r²SCAN+U predicts that Ba3Fe2NpO9 (P-3m1) has a volume of 13.9 A^3/atom. r2SCAN gives YSc5 (R32) a volume of 26.4 A^3/atom. r2SCAN predicts that LaZnAl3 (I4mm) has a volume of 20.3 A^3/atom. r²SCAN+U+rVV10 predicts that MgMn2I6 (C2/m) has a volume of 34.2 A^3/atom.